{"formula": "Ni2Co5CuAl8", "sg": "Amm2", "xc": "r²SCAN", "net magnetic moment μ [Bohr magnetons per atom]": 0.2}
{"formula": "PdTeO3", "sg": "P21/m", "case": "isolated sheet, 2 layers", "xc": "HISS+SOC", "computed minimum direct band gap [eV]": 3.705, "hole eff. mass (directional harmonic avg.) [m0]": 1.379}
{"formula": "(001)-oriented NbCo3 surface", "sg": "Pmmn", "case": "9.0 Å film", "xc": "r²SCAN", "net magnetic moment μ [Bohr magnetons per atom]": 0.6}
{"formula": "(11-20)-oriented CoPdNi3 surface", "sg": "R3m", "case": "7.6 Å film", "xc": "LDA", "remark": "doubtful: it includes the strain energy of another functional's geometry", "surface energy γ [J/m^2]": 2.7}
{"formula": "Zr2RuPd", "sg": "P4/mmm", "case": "(110) surface, 4.6 Å film", "xc": "GGA-PBEsol", "work function φ [eV]": 3.8}
{"formula": "WMo2CrN4", "sg": "P-6m2", "xc": "GGA-PBEsol", "N(E) within ~0.4 eV of EF [states/eV per atom]": 0.531}
{"formula": "Fr2Se", "case": "(110) film, about 15 Å thick", "xc": "r²SCAN", "EA [eV]": 1.6}
{"formula": "Ti3SiO", "sg": "Cmcm", "case": "Br substituting for O, 1 in 6", "xc": "r²SCAN", "unit-cell parameter a [Å]": 3.229, "cell parameter along the b axis [Å]": 10.49, "cell parameter along the c axis [Å]": 8.059, "average distance from the impurity site to the 6 nearest atoms [Å]": 2.375, "ΔV/V (per-atom volumes) [%]": 5.374}